Calculated properties

Fe₂Co₂NiPt₃ (space group I4mm) by PET-OMat-S (machine-learned potential) => G_Hill 60.14 GPa, Hill-averaged Young's modulus 162.5 GPa, ω_max(Γ) of the simulation cell 236.7 cm⁻¹, FeCoNi₂–FeCoPt₂ mixing energy (P4mm endmembers as reference) -3.058 meV per atom
Al3NPSb (space group Cm), (010) surface, 3.6 Å film by DFT-r2SCAN => specific surface energy 0.5 J/m^2
Ti₃VSi₂C₂ (space group P3m1), neutral missing carbon atom (next to 6 Ti), calculated in a cell of 32 atoms by DFT-r2SCAN => average DOS within approximately ±0.4 eV of the Fermi level 0.528 states/eV per atom
SnHf₂TiO₈ (space group P3m1) by DFT-PBE => average volume per atom 28 Å³/atom
(11-20)-oriented GeSi₂C₂Sn surface (space group P3m1), 7.0 Å thick film by PBE+D3(BJ) => ionization potential 4.5 eV
(100)-oriented Zn₂Sn₂GeO₈ surface (space group C2/m), 10.4 Å thick film by DFT-PBEsol => specific surface energy 0.3 J/m^2
ordered TiSi₀.₅Ge₀.₅ (space group C2/m) by PET-OMat-S (machine-learned potential) => lowest zone-center optical phonon frequency (negative if imaginary) 102.2 cm⁻¹
ScInGa₂O₆ (space group Cm) by DFT-PBEsol (remark: doubtful) => hole eff. mass (directional harmonic avg.) 1.924 m0
ordered Hf₀.₅Zr₀.₅N (space group P-6m2) by PET-MAD-S 1.6 (machine-learned potential) => formation energy from the elements -2.0 eV/atom
Ni₆As₂P (space group P-6) by DFT-PBEsol => density 8.376 g/cc, mean NN distance 2.269 Å, lattice constant a 5.952 Å, cell parameter along the c axis 3.445 Å, mean nearest-neighbour (NN) distance of phosphorus for a coordination number of 9 2.303 Å, mean nearest-neighbour (NN) distance of arsenic for a coordination number of 9 2.437 Å
ScAlIn₂O₆ (space group R3) by DFT-PBEsol => effective mass of electrons 0.30 m0
Ta2O5 (space group Cmmm) by LAK (remark: doubtful: it includes the strain energy of another functional's geometry) => formation energy from the elements -3.2 eV/atom [experiment: Ta2O5 (phase not stated): formation enthalpy = -2100 kJ/mol (298 K)]